| Crystal | Symmetry | System | Theory | Remark | Surface energy [J/m2] |
|---|---|---|---|---|---|
| PbCdI4 | I41/a | (211) slab | r²SCAN+rVV10 | perhaps lowered by a distortion | 0.19 |
| Zr2W3Re | R-3m | (0001) slab | r²SCAN | - | 3.25 |